DFT results

At the SCAN level, ordered Si$_{0.5}$Ge$_{0.25}$Sn$_{0.25}$ (space group No. 51) shows a DOS within ~0.2 eV of E$_F$ of 0.093 states/eV per atom.

According to LDA, vanadium platinum telluride (VPtTe$_4$) (space group No. 10) has a DOS within ~0.2 eV of E$_F$ of 0.658 states/eV per atom, a spin polarization P close to the Fermi level of 47.30 % and a largest atomic spin magnetic moment of 1.409 Bohr magnetons.